Calculated properties

Q: What does LAK on r2SCAN geometries give for a Ga atom (bonded to 4 O; 2.61 Å from the defect) at interstitial H (charge -1; as a hydroxyl; nearest metals Ga at 2.4 Å, Ga at 2.6 Å, Ga at 2.6 Å, Zn at 2.7 Å and Zn at 2.8 Å) in amorphous In-Ga-Zn oxide (In:Ga:Zn = 1:1:4) (remark: such values missed their lab check; a learned potential made the glass; it may ionize in a larger cell; metals trap two of the electrons, and in HSE06 such forms are almost never as stable as charge +1; includes a lasting rearrangement of the glass; the sign means little, as η is near 1)?
A: The NQCC C_Q for Ga-71 is 9.9 MHz.

Q: What does r2SCAN+rVV10 give for a surface Hf atom (bonded to 3 O and 3 F, and to P of the adsorbate; 2.7 Å below the adsorbate-free surface's top heavy atom) beside intact adsorbed PH3 on a-HfO<sub>2</sub> (6.7 F/nm²) (adsorbate coverage of 0.84 per nm²) (remark: one small patch, and a learned potential made the glass; the surface is metastable, as it has a lower form; a bond of the surface opens)?
A: The shortest Hf–O bond length is 1.96 Å, the maximum Hf–O bond length is 2.03 Å, the shortest Hf–F bond length is 2.21 Å, the maximum Hf–F bond length is 2.26 Å and the d(Hf–P_ads) is 2.83 Å.

Q: What does HSE06 hybrid DFT give for a Ge–Hf defect pair (Ge<sub>Al</sub>–Hf<sub>Al</sub>) in wurtzite AlN (P6<sub>3</sub>mc) (charge +1, spin 1/2, about C1 symmetry, nucleus: Al with 4 N at 1.88 to 1.90 Å, 5.3 Å from the atom with the most spin) (remark: this charge is never the stable one)?
A: The quadrupole coupling constant C<sub>Q</sub>(²⁷Al) is 2.52 MHz, the electric field gradient asymmetry parameter is 0.21, the spin density integrated over the atom's Voronoi cell is 0.005 electrons, the local s-channel spin population (PAW-sphere projection) is 0.002 electrons and the atomic p spin population ρ<sub>p</sub> (PAW sphere) is 0.002 electrons.

Task: estimate the r2SCAN meta-GGA result for H at an interstitial site in amorphous In-Ta oxide (In:Ta = 5:1 at. ratio) (H in a hydroxyl, charge state q = +1, hydroxyl O attached to In at 2.11 Å and to Ta at 2.16 Å, next O 1.73 Å from this H) (remark: a learned potential made the glass; this method's wavenumbers just missed their lab check).
Answer: calculated harmonic O-H stretch frequency 3119 cm⁻¹, O-H bond length 0.995 Å and Bader charge on H 0.63 e

Task: estimate the HSE06 hybrid DFT result for a C atom occupying an Al lattice site in ordered Ga<sub>0.875</sub>Al<sub>0.125</sub>As (F-43m) (atomically ordered alloy).
Answer: minimum C–As interatomic distance in charge state +1 2.11 Å, distance of the C atom from the lattice site, charge +1 0.01 Å, minimum C–As interatomic distance in charge state 0 2.12 Å, distance of the C atom from the lattice site, charge 0 0.00 Å, minimum C–As interatomic distance in charge state -1 1.98 Å and distance of the C atom from the lattice site, charge -1 1.09 Å

Task: estimate the DD-RSH-CAM + a hydrogenic model with r2SCAN's band mass result for interstitial Au in zinc-blende CdTe (F-43m) (remark: a lower state may be missing; spin-orbit coupling matters here, and is left out; less sure for a partly filled d or f shell; this method missed its lab check).
Answer: ε(+/0) − E<sub>v</sub> 1.95 eV and E<sub>c</sub> − ε(+/0) 0.01 eV

Task: estimate the LAK on r2SCAN geometries result for an O atom (bonded to 2 In and 2 Zn; 3.73 Å from the defect) at an O vacancy holding two H (charge +2; as one H on metal and a hydroxyl; the missing O was bonded to 2 In and 2 Zn; nearest metals In at 2.1 Å, Zn at 2.1 Å, Zn at 2.4 Å, In at 2.8 Å and Zn at 3.0 Å) in a-In-Zn-O (cation ratio In:Zn = 1:2) (remark: such values missed their lab check; a learned potential made the glass).
Answer: ¹⁷O quadrupolar coupling constant C_Q 2.42 MHz

Q: What does HISS give for N_O defect near the interface between amorphous Al<sub>2</sub>O<sub>3</sub> and the amorphous In<sub>3</sub>GaZn<sub>2</sub>O<sub>8</sub> beneath it (2.4 Å deep in a-In<sub>3</sub>GaZn<sub>2</sub>O<sub>8</sub>, measured from interface 1) (remark: one site in one model; a metastable level in HSE06; the glass itself may hold the carrier; includes a wider rearrangement of the stack; the same calculation in HSE06 missed its lab check)?
A: The thermodynamic transition level ε(+4/+3) relative to the valence band maximum of amorphous In<sub>3</sub>GaZn<sub>2</sub>O<sub>8</sub> is 2.62 eV and the thermodynamic transition level ε(+2/+1) relative to the valence band maximum of amorphous In<sub>3</sub>GaZn<sub>2</sub>O<sub>8</sub> is 2.67 eV.

Task: estimate the r2SCAN meta-GGA result for C on O's site with added F near the interface of amorphous SiO<sub>2</sub> on amorphous InGaZnO<sub>4</sub> (model 2) (3.7 Å deep in a-InGaZnO<sub>4</sub>, measured from interface 1) (remark: one site in one model; shallow levels aren't counted; includes a wider rearrangement of the stack).
Answer: stable charge state across the a-InGaZnO<sub>4</sub> band gap 5 e

Task: estimate the HSE06+D3(BJ)//r2SCAN+rVV10 result for Mo_4 on clean monoclinic ZrO<sub>2</sub>(-111) (putative global minimum, unreacted with the surface) (remark: the same calculation in r2SCAN+rVV10 missed its lab check; rests on an intact structure that is metastable against reacting with the surface; the program warned about an electronic state).
Answer: −E<sub>form</sub> per atom of the adsorbed cluster, relative to isolated adatoms (positive = stable) 2.06 eV

Task: estimate the ωB97X-D3(BJ) result for gaseous P(iPr)3 (name: triisopropylphosphine).
Answer: center-to-ligand d<sub>min</sub>(P–C) 1.860 Å, maximum P–C distance (central atom to ligand) 1.871 Å, min ∠C-P-C 103 deg and largest carbon–phosphorus–carbon bond angle 104 deg

Q: What does LAK on r2SCAN geometries give for an In atom (bonded to 6 O at 2.07 to 2.53 Å) in amorphous In-Ga oxide (In:Ga = 3:1) (defect-free, quenched sample 6) (remark: such values missed their lab check, which had only other elements; a learned potential made the glass; the sign means little, as η is near 1)?
A: The ¹¹⁵In NQCC (C_Q) is -173 MHz.

Task: estimate the r2SCAN meta-GGA result for an O atom (bonded to 2 Ga and 1 Zn; 2.75 Å from the defect) at interstitial H (charge -1; as H on metal; nearest metals Ga at 1.7 Å, Zn at 1.7 Å, Ga at 3.0 Å, Ga at 3.1 Å and Ga at 3.2 Å) in a-Ga-Zn-O (cation ratio Ga:Zn = 5:1) (remark: such values missed their lab check; a learned potential made the glass; usually not the lowest form at this charge; includes a lasting rearrangement of the glass).
Answer: ¹⁷O quadrupolar coupling constant C_Q 4.89 MHz and quadrupolar asymmetry parameter η<sub>Q</sub> 0.49

Q: What does r2SCAN meta-GGA give for a B–H defect pair (B<sub>Be</sub>–H<sub>i</sub>) in bromellite (BeO) (charge -4, C1 symmetry, local vibrational mode: the highest of 2, mainly a stretch of B-H) (remark: the structure may be metastable in r2SCAN)?
A: The wave number within the harmonic approximation is 2886 cm⁻¹, the ω<sub>harm</sub> (defect H → D) is 2117 cm⁻¹ and the harmonic LVM frequency for ¹⁰B instead of ¹¹B at the defect B site is 2896 cm⁻¹.

Task: estimate the PBE0-D3(BJ)/SMD//B3LYP-D4 result for the aqueous cleavage of the Ge-N bond of Ge(OH)3-NHGeH3 (a cluster model of germanium oxynitride) by H2O2 (keeping its O-O bond) (3 further explicit waters, etchant at 1 mol/L, associative path) (remark: this method missed its lab check).
Answer: G<sub>rel</sub> of the reactant complex (RC) at 25 °C, with the infinitely separated reactants set to zero 11.6 kJ/mol, free energy of TS1 with respect to the isolated reactants at 25 °C (Ge–O formation with 2 H transfers) 45.9 kJ/mol, Gibbs free energy of the first intermediate (adduct) relative to the separated reactants at 25 °C -2.6 kJ/mol, Gibbs free energy of TS2 (Ge–O bond formation and 3 H transfers) relative to the separated reactants at 25 °C 47.9 kJ/mol, Gibbs free energy change from the separated reactants to the second intermediate, an adduct, at 25 °C 26.3 kJ/mol and Gibbs free energy of TS3 (Ge-O bond cleavage) relative to the separated reactants at 25 °C 34.0 kJ/mol

Q: What does rev-vdW-DF2//r2SCAN+rVV10 give for the etch step (*O)2SiF2 + Cl(g) → (*O)SiClF2 + *O• (Cl• breaking the Si-O back bond, from the Si side) on amorphous SiO2 with 4.1 F per nm² (at a site where one Si atom starts bonded to F at 1.56, F at 1.58, O at 1.60, O at 1.61 Å, 1.45 nm² cell) (remark: not checked against measurements; one patch of a glass that a learned potential made; one site of one small amorphous model; the surface is metastable, as it has a lower form; without the halogen atom's spin-orbit coupling)?
A: The reactant adsorption energy before reaction (negative means binding) is -0.23 eV, the reaction energy with the separated reactants as the zero of energy is 1.13 eV and the energy of reaction at the most stable site found, referenced to the separated reactants is 0.91 eV.

Task: estimate the ωB97M-V/SMD//B3LYP-D4 result for the Ga(OH)<sub>2</sub>(H<sub>2</sub>O)-OGa(OH)<sub>2</sub>(H<sub>2</sub>O) + 2 HF reaction (aqueous, Ga-O cleavage, Ga<sub>2</sub>O<sub>3</sub> cluster model) (explicit solvation by 3 extra waters, 1 molar etchant in preassociated form, bond from metal to entering group formed first) (remark: this method missed its lab check; the metal has fewer neighbors than in many solids, so may react far more easily than its film; the metal may hold too few waters; ωB97M-V's barriers on metals are below measured ones; forms with a further bridge, which can be much lower, were left out).
Answer: ΔG‡ at 25 °C (maximum rise in G from the reactants or any prior minimum) 38.5 kJ/mol and per-bond log10 TST rate (rate in s⁻¹) for 1 M preassociated etchant at T = 25 °C 6.0

Task: estimate the HSE06 hybrid DFT result for a F–Fe defect pair (F<sub>N</sub>–Fe<sub>Ga</sub>) in wurtzite GaN (P6<sub>3</sub>mc) (charge +1, spin 2, about Cs symmetry, nucleus: Ga with 4 N at 1.91 to 1.95 Å, 3.31 Å from the atom with the most spin) (remark: the isotropic part lacks core polarization).
Answer: ⁶⁹Ga isotropic hyperfine coupling 12.5 MHz and Ga-69 dipolar hyperfine constant A<sub>dip</sub> (A∥ = A<sub>iso</sub> + 2A_dip) 1.00 MHz

Task: estimate the r2SCAN+rVV10//rev-vdW-DF2 result for the reaction CHCHCHCHC* → CHCHCHC* + CH* on Al/Cu-terminated η2-CuAl(001) (axes b < c < a) (remark: not checked against measurements).
Answer: reaction energy with each species adsorbed separately 0.34 eV

Task: estimate the RPBE//r2SCAN+rVV10 result for the ligand transfer O* + Hacnac → O-H* + acnac* (acnac = 4-iminopent-2-en-2-olate), which hands acnac to a top Al atom (originally bonded to 3 O) on amorphous Al<sub>2</sub>O<sub>3</sub> with an unpassivated surface (surface unit cell of 1.11 nm²) (remark: not checked against measurements; one patch of a glass that a learned potential made).
Answer: activation energy E<sub>a</sub>, referenced to the adsorbed state -0.15 eV, transition state energy with respect to the separated reactants -0.95 eV, reverse barrier 0.37 eV and effective activation energy E<sub>a</sub>,eff (largest uphill climb from any state to a later one) 0.00 eV

Q: What does optB86b-vdW on r2SCAN geometries give for Ga diffusion by exchange with a vacancy in RuTi (Pm-3m) (substitutional on the Ti site, paired with V_Ti) (remark: not checked against measurements)?
A: The vacancy–solute binding energy, positive for attraction is -0.20 eV.

Q: What does r2SCAN meta-GGA give for cleavage on the (011) plane of TiSi (Pnma) (FeB-type structure, axes b < c < a, cut between atomic planes 0.62 Å apart, with Si outermost on both sides) (remark: r2SCAN probably overstates the clean faces' magnetism)?
A: The maximum local magnetic moment at a rigid opening of 1.9 Å is 0.40 μ_B, the maximum local magnetic moment at a rigid opening of 2.6 Å is 0.49 μ_B, the maximum local magnetic moment at a rigid opening of 3.6 Å is 0.49 μ_B and the largest site magnetic moment with the two halves moved rigidly far apart is 0.49 μ_B.

Q: What does r2SCAN meta-GGA give for a Be–C defect pair (Be<sub>Ga</sub>–C<sub>O</sub>) in beta-Ga<sub>2</sub>O<sub>3</sub> (C2/m) (lowest-energy structure taken separately for each charge) (remark: not checked against measurements)?
A: The lowest diagonal component of the elastic dipole tensor in its principal axes, for charge state +3 and a Fermi level at the valence band edge (positive if it swells the crystal) is -4.0 eV, the middle eigenvalue of the elastic dipole tensor, charge state +3, E<sub>F</sub> at the valence band maximum (positive for lattice expansion) is 4.7 eV and the largest principal elastic dipole component, q = +3, Fermi level referenced to and set at the VBM (positive sign for lattice dilation) is 20.9 eV.

Q: What does RPBE ΔSCF on r2SCAN+rVV10 geometries give for a C atom (in C6H18N3Ti; bonded to 3 H and C; one of 2 alike) of the adsorbed product of the step N-Ti(NEtMe)3* + NH3 → N-Ti(NH2)(NEtMe)2* + HNEtMe (earlier: Ti(NEtMe)4 binds at N-H and loses NEtMe as HNEtMe) on NH-terminated TiN(111) (1 ML of NH on the sites of the next N layer) (adsorbate coverage of 1.08 per nm²) (remark: not checked against measurements; an idealized termination; the product may have lower forms; the hole is probably overscreened in this small cell; a charge-transfer final state, so the main line may lie higher)?
A: The core-level C 1s binding-energy shift (relative to C bonded to 3 H and C in gaseous Ti(NEtMe)4, after adding the adsorbate-free surface's work function) is -1.81 eV.